Simulation summary

GaSBr in Pmmn, sheet, 1 layer by PBE+D3(BJ)+SOC -> electron affinity χ 4.90 eV
magnesium metasilicate in No. 12, (100) surface plane, 15.5 Å thick by GGA-PBE -> electron affinity χ 3.18 eV
dicesium tin hexaiodide in No. 225, (111) surface plane, 13.9 Å thick by revPBE+D3(BJ) -> electron affinity χ 5.21 eV
SnSi2Ge3 in Imm2, (010) surface, 12.1 Å film, hydrogen-capped by GGA-PBEsol -> electron affinity χ 3.61 eV